DFT results

When the (22-1) surface of YAlSe3 (P21/c) is calculated with r²SCAN+rVV10, the γ_surf is 0.54 J/m2.